[HSE06 hybrid DFT] YbPb(101) [P4/mmm, No. 123], 13.8-Å-thick slab: D(E) averaged from about 0.2 eV below to about 0.2 eV above EF = 0.378 states/eV per atom